Calculated properties

TiNbCN (Cm), -1.5% (001) biaxial strain by DFT-r2SCAN => longest Ti bond length in the first coordination shell 2.189 Å, relative change in the (001) interplanar spacing 1.014 %
FeB-type titanium monosilicide, +1.2% (001) biaxial strain by DFT-r2SCAN => longest Ti bond length in the first coordination shell 2.765 Å, relative change in the (001) interplanar spacing -0.587 %
titania(B) (C2/m), uniaxially strained by +2.4% along [001] by DFT-PBE => longest Ti bond length in the first coordination shell 2.211 Å, average transverse strain -0.710 %
Sn$_2$ZrTiO$_6$ (Pmm2), uniaxially strained by +3% along [001] by DFT-PBE => longest Ti bond length in the first coordination shell 1.714 Å, average transverse strain -0.626 %
Hf$_2$ZrTi$_3$N$_6$ (Cm), -1% (001) biaxial strain by DFT-PBEsol => longest Ti bond length in the first coordination shell 2.262 Å, relative change in the (001) interplanar spacing 0.704 %
FeB-type titanium monoboride, -2% (001) biaxial strain by DFT-PBEsol => longest Ti bond length in the first coordination shell 2.543 Å, relative change in the (001) interplanar spacing 0.851 %
Ti2SiTe6 (C2/m), +1% biaxial strain in the (001) plane by PBE+D3(BJ) => longest Ti bond length in the first coordination shell 2.791 Å, relative change in the (001) interplanar spacing -0.834 %
Ti$_8$CN$_7$ (Cmmm), +2% (001) biaxial strain by DFT-r2SCAN => longest Ti bond length in the first coordination shell 2.197 Å, relative change in the (001) interplanar spacing -0.830 %
Pb2SnTiO6 (Amm2), +1% biaxial strain in the (001) plane by DFT-PBEsol => longest Ti bond length in the first coordination shell 2.182 Å, relative change in the (001) interplanar spacing -1.367 %
HfTiO4 (P2/c), +0.5% uniaxial strain along [001] by DFT-PBE => longest Ti bond length in the first coordination shell 2.094 Å, average transverse strain -0.138 %
TiMoGe2Si2 (C2), +1.2% biaxial strain in the (100) plane by DFT-PBEsol => longest Ti bond length in the first coordination shell 3.290 Å, relative change in the (100) interplanar spacing -0.611 %
Ti$_2$VC$_3$ (Immm) by DFT-PBEsol => longest Ti bond length in the first coordination shell 2.137 Å